DFT results

Compound, Space group, Theory, Formation energy [eV/atom]
WVScO7, P2_1/c, r2SCAN+rVV10, -2.77